Sn2PtSe5S (Cm) / DD-RSH-CAM / theoretical band gap: 1.64 eV
monoclinic SrCaLa2Pt8 (No. 12) / SevenNet-0 (machine-learned potential) (remark: doubtful: it relaxed to a cell whose proportions differ from the given one's by over 8%) / volume: 22.9 Å³ per atom
tetragonal Sc2Zn (No. 139), cell parameters taken from Hf2Zn / r2SCAN / density of states within about 0.2 eV of the Fermi level: 1.206 states/eV per atom / mean Fermi velocity: 2.023 10⁵ m/s / Drude plasma energy (mean over directions): 2.794 eV / Drude plasma energy (in the basal plane): 2.555 eV / Drude plasma energy (along c): 3.218 eV / resistivity times mean free path, ρλ (mean over directions): 17.95 10⁻¹⁶ Ω m²
orthorhombic In2Ga3AsP4 (No. 44) / LDA / hole mass (harmonic mean over directions): 0.112 m_e
KTl2AlF6 (Fm-3m) / mTASK / theoretical band gap: 7.35 eV
orthorhombic AgInSn (No. 38) / r2SCAN / theoretical band gap: 0.00 eV
rhombohedral NaRuF6 (No. 148), (0001) biaxial strain, ε_∥ = +1%, ε_⊥ = 0 / PBEsol (remark: doubtful: it relaxed to a cell whose proportions differ from the given one's by over 8%) / net moment: 0.38 μB per atom
monoclinic Ba2GeTe4 (No. 11) / r2SCAN / energy of formation: -1.24 eV per atom
tetragonal Na2CuAsS4 (No. 121) / HSEsol (remark: without LO-TO splitting) / top optical phonon: 414 cm⁻¹
monoclinic Co4CdInGe4 (No. 12) / PBEsol / bulk modulus: 134 GPa
K2PdF3Br (Amm2) / PBEsol / lattice constant a: 3.654 Å / lattice constant b: 9.875 Å / lattice constant c: 7.763 Å / density: 3.812 g/cm³ / mean distance to the nearest neighbour: 2.238 Å
Al4Te3SeAt4 (P1), at 1 GPa / HSE06+D3 / volume: 34.8 Å³ per atom
cubic Zr2MoPt (No. 225) / TM / volume: 18.1 Å³ per atom
ZnTiO3 (Cmc21) / PBEsol (remark: without LO-TO splitting) / top optical phonon: 760 cm⁻¹
Y2NiZn (Fm-3m) / optB88-vdW / energy of formation: -0.39 eV per atom
Zn4SeTe3 (R3m) / PET-OMAD-S (machine-learned potential) / lowest optical phonon at the zone centre (negative if imaginary): 34.07 cm⁻¹ / mean lattice thermal conductivity at 300 K: 9.611 W/(m K) / lattice thermal conductivity across the c axis at 300 K: 9.807 W/(m K) / mean lattice thermal conductivity at 300 K with a single isotope of each element: 9.950 W/(m K)
rhombohedral BaMgTe2 (No. 166) / HSE06 / mean electron mass: 0.38 electron masses
cubic CrCo3 (No. 221) / PET-OMat-S (machine-learned potential) / lowest optical phonon at the zone centre (negative if imaginary): 188.9 cm⁻¹
monoclinic HfTiS2Se2 (No. 12) / HSE06 / theoretical smallest direct gap: 0.622 eV
tetragonal AcZn2VN4 (No. 121), -1% uniaxial strain parallel to [001] / PBEsol / volume: 12.9 Å³ per atom
monoclinic MnVCo6Ga4 (No. 12) / mBEEF (remark: doubtful: it includes the strain energy of another functional's geometry) / energy of mixing from MnCo3Ga2 and VCo3Ga2 in the Cmmm structure: -20.51 meV/atom
orthorhombic Pt5Ga (No. 65) / GAM / density of states within about 0.2 eV of the Fermi level: 0.974 states/eV per atom
Ir2RhCo2 (Cmcm) / HSE06 (remark: doubtful: the cell isn't fully relaxed) / volume: 13.5 Å³ per atom
cubic manganese aluminum (No. 221), (111) biaxial strain, ε = -1% / r2SCAN / net moment: 1.62 μB per atom
fluorite-type nickel disilicide, (110) biaxial strain, ε = +2.25% / HSE06 / theoretical band gap: 0.00 eV
Hf2AlC (R3m) / HSE06 / volume: 16.6 Å³ per atom
tetragonal ZrPdAg2 (No. 139) / r2SCAN / density of states within about 0.2 eV of the Fermi level: 0.656 states/eV per atom / mean Fermi velocity: 3.296 10⁵ m/s / Drude plasma energy (mean over directions): 3.928 eV / Drude plasma energy (in the basal plane): 4.561 eV / Drude plasma energy (along c): 2.161 eV / resistivity times mean free path, ρλ (mean over directions): 15.76 10⁻¹⁶ Ω m²
monoclinic Sc2TiSnO7 (No. 8) / HLE16 (remark: doubtful) / mean electron mass: 3.09 electron masses
Al (Fm-3m), +3.38% shear strain between [001] and [110] / HSE12s / theoretical band gap: 0.00 eV [expt.: unstrained Al (Fm-3m): band gap = 0 eV (a metal, no gap)]
orthorhombic magnesium gallate (No. 63), cell parameters taken from MgAl2O4 / HSE06 / theoretical band gap: 5.77 eV
trigonal Hf2TaSe4Te2 (No. 156) / BEEF-vdW / energy of formation: -0.94 eV per atom
ZrTi3Te8 (R-3m) / r²SCAN+rVV10 (remark: doubtful: it includes the strain energy of another functional's geometry) / energy of formation: -0.87 eV per atom